First-principles data

Formula & Space group & Method & Elastic constant C33 [GPa] & Elastic constant C44 [GPa] & Poisson's ratio (Hill average) & Longitudinal speed of sound in a polycrystal [km/s] & Transverse speed of sound in a polycrystal [km/s] & Elastic Debye temperature [K] & measured \\
\hline
NbMo$_4$ & No. 166 & GGA-PBEsol & 391.8 & 135.8 & 0.306 & 6.430 & 3.402 & 452.1 & Nb0.2Mo0.8 (alloy, bcc, Im-3m): Debye temperature = 461 K (calorimetric) \\